[LDA] Hf3Cu4Si4 (Immm): electronic density of states near the Fermi level (within about 0.4 eV) = 0.395 states/eV per atom
[MACE-MPA-0 (machine-learned potential)] RuNi4Al5 (P4/m): mean atomic volume = 12.4 A^3/atom
[r²SCAN+SOC] YbAl2Ge2 (0001) (P-3m1), t_film = 6.7 Å: workfunction = 4.15 eV
[HSE06] Hf2TaSe6, neutral hafnium-site vacancy in a sheet, relative to the pure elements, supercell of 27 atoms (remark: doubtful: it includes the strain energy of another functional's geometry): ΔE_f = 5.55 eV
[HISS] beta-Ge3N4 (P6_3/m): calculated largest energy gap near the Fermi level = 4.711 eV, calculated energy gap between occupied and unoccupied states = 4.711 eV
[HSE06] NiAl12 (Im-3): electronic density of states near the Fermi level (within about 0.4 eV) = 0.334 states/eV per atom
[CAM-B3LYP] RbFeGaF6 (P312), neutral interstitial oxygen, 27 atoms/cell: calculated energy gap between occupied and unoccupied states = 2.450 eV, M_tot per cell = 14 μB, largest local magnetic moment (spin contribution) = 4.279 μB
[r2SCAN] La8AgCu2 (C2/m): minimum distance between any two atoms = 2.833 Å
[rev-vdW-DF2] PbSn3SeS3 (Cm): mean atomic volume = 25.4 A^3/atom
[PBEsol] RbMgBi (1 0 0) (P4/nmm), t_film = 9.9 Å: EA = 2.84 eV
[SevenNet-0 (machine-learned potential)] HfNbTi3C5 (I4mm): mean atomic volume = 11.0 A^3/atom
[SevenNet-l3i5+D3(BJ) (machine-learned potential)] AlPS4 (C2/m), neutral sulfur-site vacancy (3-fold site), relative to the pure elements, supercell of 48 atoms: ΔE_f = 1.44 eV
[PBEsol] PtNi2B (Cmcm): lowest zone-center optical phonon frequency (negative if imaginary) = 83.23 cm-1
[r²SCAN+SOC] TiNb2Sb (P42/mmc), neutral Nb vacancy, 32-atom cell: electronic density of states near the Fermi level (within about 0.4 eV) = 0.961 states/eV per atom
[r2SCAN] Co3Zn (P-6m2): length of lattice vector a = 2.528 Å, length of lattice vector c = 8.195 Å
[PBEsol] WMo5Ir4Pt2 (Pmm2), neutral antisite tungsten on the platinum sublattice (site 1 of 2), 48 atoms/cell: electronic density of states near the Fermi level (within about 0.4 eV) = 0.672 states/eV per atom